## BaGa2Se4 (Cccm)
r2SCAN results
shear modulus: 17 GPa
Young's modulus: 43 GPa

## CeOsSi3 (I4mm)
PBE results
shear modulus: 65.6 GPa
Young's modulus: 168 GPa

## SrCa2Zn3Pb3 (P3m1)
r2SCAN results
shear modulus: 23 GPa
Young's modulus: 57 GPa

## Ru2SiP (P21), no spin
r2SCAN results
shear modulus: 50 GPa
Young's modulus: 135 GPa

## Sc3ZrSi8 (Pmm2)
r2SCAN results
shear modulus: 79.4 GPa
Young's modulus: 188 GPa

## LaAuSn (P-62m), no spin
r2SCAN results
shear modulus: 27 GPa
Young's modulus: 71 GPa

## Sm3B4N (R-3m)
PBE results
shear modulus: 111 GPa
Young's modulus: 267 GPa

## Na3TaO4 (P2/c)
r2SCAN results
shear modulus: 52.5 GPa
Young's modulus: 129 GPa

## ordered W0.25Mo0.75O2 (P1)
r2SCAN results
shear modulus: 134 GPa
Young's modulus: 348 GPa

## Rb3Pt4Tl2In (Cmmm)
r2SCAN results
shear modulus: 11 GPa
Young's modulus: 30 GPa

## Cu2Be (Pnma), no spin
r2SCAN results
shear modulus: 69 GPa
Young's modulus: 181 GPa

## K2HgSnPo4 (I-42m)
r2SCAN+rVV10 results
shear modulus: 11 GPa
Young's modulus: 27.8 GPa

## ZrB (P-6m2), no spin
PBE results
shear modulus: 88 GPa
Young's modulus: 222 GPa

## CaCuBi (P63mc)
r2SCAN results
shear modulus: 31 GPa
Young's modulus: 75 GPa

## CsCuZrSe3 (Cmcm)
r2SCAN results
shear modulus: 24 GPa
Young's modulus: 59 GPa

## Ta2WReB6 (Amm2)
PBE results
shear modulus: 178 GPa
Young's modulus: 449 GPa

## WRe2O6 (Pbcn)
r2SCAN results
shear modulus: 162 GPa
Young's modulus: 408 GPa

## GdPdZn (P-62m)
r2SCAN results
shear modulus: 28 GPa
Young's modulus: 77 GPa

## Gd2NF2 (P-3m1)
r2SCAN results
shear modulus: 60 GPa
Young's modulus: 153 GPa

## CrCoB2 (I-4m2)
PBE results
shear modulus: 192 GPa
Young's modulus: 475 GPa

## AgPbI3 (P21/m)
r2SCAN+rVV10 results
shear modulus: 7.1 GPa
Young's modulus: 18.3 GPa

## ScTaAl4 (F-43m)
r2SCAN results
shear modulus: 104 GPa
Young's modulus: 246 GPa

## TiTaNb2 (Fm-3m)
PBE results
shear modulus: 28 GPa
Young's modulus: 79 GPa

## NiSi3P4 (I-42m)
r2SCAN results
shear modulus: 70 GPa
Young's modulus: 176 GPa

## MgIn3 (I4/mmm)
PBE results
shear modulus: 8 GPa
Young's modulus: 23 GPa

## BaHgGa (P63/mmc)
r2SCAN+rVV10 results
shear modulus: 17 GPa
Young's modulus: 45 GPa

## CaCo4As3 (P4/mmm)
r2SCAN results
shear modulus: 54 GPa
Young's modulus: 139 GPa

## Li2Be3GeN4 (C2/m)
r2SCAN results
shear modulus: 83 GPa
Young's modulus: 203 GPa

## MgScReO6 (P-1)
r2SCAN+rVV10 results
shear modulus: 40 GPa
Young's modulus: 99 GPa

## CaCuN (P4/mmm)
r2SCAN+rVV10 results
shear modulus: 57 GPa
Young's modulus: 144 GPa

## CuPd2Te2 (Cmcm), no spin
r2SCAN results
shear modulus: 19 GPa
Young's modulus: 55 GPa

## Rb2TaNF4 (P4mm)
r2SCAN+rVV10 results
shear modulus: 17 GPa
Young's modulus: 42 GPa